First-principles data

Task: estimate the transition-state theory on HSE06-D3(BJ)//r2SCAN+rVV10 result for the reaction [C2H3O2]* + HfCp2Me2 → Me* + [C2H3O2]Hf(C5H5)2Me* (HfCp2Me2 = bis(cyclopentadienyl)dimethylhafnium) at a full inhibitor layer of acetic acid (bound by AcOH + OH* → C2H3O2* + H2O; 6.7 per nm²) on amorphous HfO2 with 6.7×10¹⁴ OH/cm² (cell footprint 1.19 nm², gas pressure set to 10 Pa) (remark: not checked against measurements; from a constrained structure, not a true saddle; one patch of a glass that a learned potential made; with estimated vibrations).
Answer: Arrhenius activation energy of the reaction from the adsorbed state (250 °C) 1.86 eV, log10 of the rate constant of the reaction from the adsorbed state in s⁻¹ (250 °C) -6.6, log10 of the reverse rate constant in s⁻¹ (250 °C) 11.9 and log10 of the forward rate per site in s⁻¹, ignoring the reverse reaction (250 °C) -13.4

Q: What does transition-state theory on r2SCAN+rVV10 give for the reaction [C5H7O2]* + Hf(MeCp)2Me(OMe) → Me* + [C5H7O2]Hf(MeCp)2(OMe) (Hf(MeCp)2Me(OMe) = methoxo(methyl)bis(methylcyclopentadienyl)hafnium) at a full inhibitor layer of acetylacetone (enol) (bound by Hacac + NH2* → C5H7O2* + NH3; 3.4 per nm²) on amorphous Si3N4 film surface with NH2 and NH site densities of 4.3 and 4.3 nm⁻², respectively (cell footprint 1.16 nm², gas pressure set to 10 Pa) (remark: not checked against measurements; from a constrained structure, not a true saddle; its edge-sharing tetrahedra may be unusually reactive; one patch of a glass that a learned potential made; the slab has a lower form; with estimated vibrations)?
A: The Arrhenius activation energy of the reaction from the adsorbed state (250 °C) is 5.93 eV, the log10 of the prefactor of the reaction from the adsorbed state in s⁻¹ (250 °C) is 9.8, the log10 of the rate constant of the reaction from the adsorbed state in s⁻¹ (250 °C) is -47.3 and the log10 of the reaction probability per collision (250 °C) is -59.4.

Q: What does transition-state theory on HSE06-D3(BJ)//r2SCAN+rVV10 give for the reaction [C2H3O2]* + Hf(NMe2)4 → NMe2* + [C2H3O2]Hf(NMe2)3 (Hf(NMe2)4 = tetrakis(dimethylamido)hafnium) at a full inhibitor layer of acetic acid (bound by AcOH + OH* → C2H3O2* + H2O; 3.4 per nm²) on amorphous SiO2 with 4.1×10¹⁴ OH/cm² (cell footprint 1.45 nm², gas pressure set to 10 Pa) (remark: not checked against measurements; from a constrained structure, not a true saddle; one patch of a glass that a learned potential made; the slab has a lower form; with estimated vibrations)?
A: The Arrhenius activation energy of the reaction from the adsorbed state (250 °C) is 0.23 eV, the log10 of the rate constant of the reaction from the adsorbed state in s⁻¹ (250 °C) is 10.8, the log10 of the reverse rate constant in s⁻¹ (250 °C) is 3.3 and the log10 of the reaction probability per collision (250 °C) is -3.2.

Q: What does transition-state theory on r2SCAN+rVV10 give for the reaction HfCp(NMe2)3 → C11H22HfN3* + H* (by C-H scission; HfCp(NMe2)3 = (cyclopentadienyl)tris(dimethylamido)hafnium) at a full inhibitor layer of butanal (bound by butanal → C4H7O* + ½ H2; 4.0 per nm²), less one molecule per cell, on bare W(110) (1.48 nm² cell, gas at 10 Pa) (remark: not checked against measurements; with estimated vibrations)?
A: The Arrhenius activation energy of the reaction from the adsorbed state (250 °C) is 0.34 eV, the log10 of the prefactor of the reaction from the adsorbed state in s⁻¹ (250 °C) is 8.2, the log10 of the rate constant of the reaction from the adsorbed state in s⁻¹ (250 °C) is 5.0 and the log10 of the reaction probability per collision (250 °C) is -5.1.

Task: estimate the transition-state theory on rev-vdW-DF2//r2SCAN+rVV10 result for the reaction [C5H6O2]H* + MoO2Cl2 → [C5H6O2]MoOCl2(OH)* at a full inhibitor layer of acetylacetone (enol) (bound by Hacac → C5H7O2* + ½ H2; 2.5 per nm²) on bare (0001) face of ruthenium (cell footprint 1.57 nm², gas pressure set to 10 Pa) (remark: not checked against measurements; with estimated vibrations).
Answer: Arrhenius activation energy of the reaction from the adsorbed state (400 °C) 0.07 eV, log10 of the rate constant of the reaction from the adsorbed state in s⁻¹ (400 °C) 12.7, log10 of the reverse rate constant in s⁻¹ (400 °C) 4.0 and log10 of the forward rate per site in s⁻¹, ignoring the reverse reaction (400 °C) 3.9

Q: What does transition-state theory on optB88-vdW//r2SCAN+rVV10 give for the reaction C3H9OSi* + H2 → C3H10OSi + H* at a full inhibitor layer of hexamethyldisilazane (bound by SiMe3(NHSiMe3) + H* → SiC3H9* + SiC3H11N; 2.7 per nm²) on amorphous Al2O3 with 7.2×10¹⁴ OH/cm² (cell footprint 1.11 nm², gas pressure set to 10 Pa) (remark: r2SCAN+rVV10 missed its lab check on layers' densities and losses; one patch of a glass that a learned potential made; the slab has a lower form)?
A: The Arrhenius activation energy of the reaction from the adsorbed state (250 °C) is 1.77 eV, the log10 of the rate constant of the reaction from the adsorbed state in s⁻¹ (250 °C) is -6.6, the log10 of the reverse rate constant in s⁻¹ (250 °C) is 7.7, the Arrhenius activation energy of desorption of the gaseous product (250 °C) is 1.22 eV, the log10 of the rate constant of desorption of the gaseous product in s⁻¹ (250 °C) is 6.6 and the log10 of the reaction probability per collision (250 °C) is -20.8.

Task: estimate the transition-state theory on ωB97M-V//r2SCAN+rVV10 result for the reaction O-H* + SiH3Me → O-SiH2Me* + H2 (SiH3Me = methylsilane) on amorphous Si2N2O surface model with NH2, OH and NH groups at respective areal densities of 1.7, 3.4 and 3.4 nm⁻² (cell footprint 1.18 nm², gas pressure set to 10 Pa) (remark: r2SCAN+rVV10 missed its lab check on sticking probabilities; its edge-sharing tetrahedra may be unusually reactive; one patch of a glass that a learned potential made; the slab has a lower form).
Answer: Arrhenius activation energy of the reaction from the adsorbed state (250 °C) 1.40 eV, log10 of the rate constant of the reaction from the adsorbed state in s⁻¹ (250 °C) -2.1, log10 of the reverse rate constant in s⁻¹ (250 °C) -8.8 and log10 of the reaction probability per collision (250 °C) -14.0

Task: estimate the transition-state theory on rev-vdW-DF2//r2SCAN+rVV10 result for the reaction [CH3O]* + Hf(NMe2)4 → NMe2* + [CH3O]Hf(NMe2)3 (Hf(NMe2)4 = tetrakis(dimethylamido)hafnium) at a full inhibitor layer of trimethoxy(propyl)silane (bound by Si(nPr)(OMe)3 → SiC5H13O2* + CH3O*; 1.7 per nm²) on clean TiN(100) (cell footprint 1.78 nm², gas pressure set to 10 Pa) (remark: not checked against measurements; an unconfirmed saddle; its electronic state is in doubt; with estimated vibrations).
Answer: Arrhenius activation energy of the reaction from the adsorbed state (250 °C) 1.13 eV and log10 of the rate constant of the reaction from the adsorbed state in s⁻¹ (250 °C) -3.1

Task: estimate the transition-state theory on optB88-vdW//r2SCAN+rVV10 result for the reaction Hf(NMe2)4 → C8H23HfN4* + H* (by C-H scission; Hf(NMe2)4 = tetrakis(dimethylamido)hafnium) at a full inhibitor layer of butyl(dimethylamino)dimethylsilane (bound by SiMe2(nBu)(NMe2) → SiC8H20N* + ½ H2; 1.3 per nm²), less one molecule per cell, on bare (111) face of copper (cell footprint 1.48 nm², gas pressure set to 10 Pa) (remark: not checked against measurements; with estimated vibrations).
Answer: Arrhenius activation energy of the reaction from the adsorbed state (250 °C) 0.86 eV, log10 of the rate constant of the reaction from the adsorbed state in s⁻¹ (250 °C) 4.8 and log10 of the reaction probability per collision (250 °C) -5.1